{"formula": "a-InGaZnO4 at a low density of 5.24 g/cm³", "case": "O atom (bonded to 3 In and 1 Zn; 3.85 Å from the defect) at interstitial H (charge -1; as a hydroxyl; nearest metals Ga at 2.3 Å, Zn at 2.6 Å, Ga at 2.7 Å, Ga at 3.0 Å and In at 3.6 Å)", "xc": "r2SCAN", "remark": "not checked against measurements; a learned potential made the glass; metals trap two of the electrons, and in HSE06 such forms are almost never as stable as charge +1; without the cell's charged background, about 0.2 eV higher per unit of positive charge; with the core hole its sign may differ", "initial-state O 1s core-level shift (CLS) from the mean O binding energy in the defect-free film [eV]": 0.10, "initial-state O 1s core-level binding energy shift relative to the same atom in the defect-free structure [eV]": 0.16}